HISS+SOC predicts that PbSi₅Ge₆ (No. 156) (under 1 GPa) has a density of states within about 0.4 eV of the Fermi level of 0.106 states/eV per atom. r²SCAN predicts that In₃Al₂N₂As₃ (No. 160) (in the In₃Al₂N₂P₃ lattice) has a mean distance to the nearest neighbour of 2.212 Å and a mean distance from the As site to its 4 nearest neighbours of 2.425 Å. OFR2 gives A15 Zr₃Au (+1.5% biaxial strain parallel to (111)) a density of states within about 0.2 eV of the Fermi level of 1.041 states/eV per atom. r2SCAN+D3(BJ) predicts that C₁₈H₈N₄O₂ (No. 12) (under 4 GPa) (remark: without LO-TO splitting) has a top optical phonon of 3236 cm⁻¹. r²SCAN gives OsFeP₂ (No. 11) (remark: doubtful: the average over energy may be far from the value at the Fermi level itself, and can even change the other way) a density of states within about 0.2 eV of the Fermi level of 0.340 states/eV per atom. PET-OMat-S (machine-learned potential) predicts that AuNa₂AsS₄ (No. 31) has a bulk modulus of 23 GPa. GGA-PBEsol predicts that MgCd₅Se₆ (No. 146) has a volume of 28 Å³ per atom. MACE-MPA-0 (machine-learned potential) gives In₃AsS₃ (No. 8) an energy of formation of -0.4 eV per atom. optB88-vdW gives Ge₂BiNbO₆ (No. 146) (in the Sn₂BiNbO₆ lattice) a calculated band gap of 2.0 eV. PET-OMat-S (machine-learned potential) predicts that WCu₄ (No. 166) has a volume of 13 Å³ per atom. PBE0-1/3 gives CdAl4SbAs3Se (Pm) a calculated smallest direct gap of 2.818 eV. PET-OMAD-S (machine-learned potential) gives Cu₄CdAl (No. 12) an energy of formation of -0.1 eV per atom. HSE gives BeZnSiGeAs₄ (No. 5) (I4̄-type ordering) a calculated band gap of 1.4 eV. vdW-DF-cx predicts that Hf₂Sn₂C₃O (No. 166) (under 15 GPa) has a calculated band gap of 0.0 eV. GGA-PBEsol predicts that Fe₂Pt (No. 164) (under 20 GPa) has a volume of 12 Å³ per atom. PET-OMAD-S (machine-learned potential) predicts that ZrPdCuIn (No. 215) has a volume of 17 Å³ per atom.